DFT results

monoclinic In3P2Sb (Cm) by HISS → calculated minimum direct energy gap 0.595 eV, hole effective mass (harmonic mean over directions) 0.153 m_e
cubic scandium nitride, (110) plane strained biaxially by +1.5% by OFR2 (remark: doubtful: the gap is so narrow that the bands may be crossed or inverted) → calculated minimum direct energy gap 0.945 eV [measured: unstrained ScN (rock-salt, Fm-3m): smallest direct gap = 2.1 eV]
SnHfGe2 (P3m1) by mTASK → calculated minimum direct energy gap 1.079 eV
InGaS2Se (Cm), +2.25% biaxial strain in the (001) plane, other dimensions held by DFT-PBEsol → calculated minimum direct energy gap 0.400 eV
Sr2LiO2Br (R-3m) by M08-HX → calculated minimum direct energy gap 6.593 eV
tetragonal silicon disulfide (I-42d), uniaxial [110] strain of +1.5% by hybrid DFT (HSE06) → calculated minimum direct energy gap 4.394 eV
rhombohedral Mg2BeCdS4 (R3m) by hybrid DFT (HSE06) → calculated minimum direct energy gap 3.257 eV
orthorhombic MgCdZn4Se6 (Pmm2) by DFT-PBEsol → calculated minimum direct energy gap 1.156 eV
monoclinic seleninyl fluoride (SeOF2) (P21/m) by DD-r2SCANH → calculated minimum direct energy gap 8.185 eV
tetragonal hafnium germanate (HfGeO4) (P-421m) by WC → calculated minimum direct energy gap 2.339 eV
BaMg2N2 (P-3m1) by SCAN → calculated minimum direct energy gap 1.560 eV
GaAlBP3 (P3m1), +0.75% biaxial strain in the (0001) plane by hybrid DFT (HSE06) → calculated minimum direct energy gap 1.860 eV
Sc2Te2Se (Cc), +4.5% shear strain between [010] and [001] by hybrid DFT (HSE06) → calculated minimum direct energy gap 1.335 eV, E(ε) − E(0) 6.457 meV per atom, shearing stress 1.623 GPa
Cu2MgGeTe4 (I-42m) by MN15 → calculated minimum direct energy gap 2.372 eV
triclinic Y2W2O9 (P-1), in the unit cell of La2W2O9 by DFT (r2SCAN) → calculated minimum direct energy gap 3.415 eV
Rb2SICl3Br2 (Fmm2), on the lattice of Cs2SICl3Br2 by hybrid DFT (HSE06) → calculated minimum direct energy gap 2.506 eV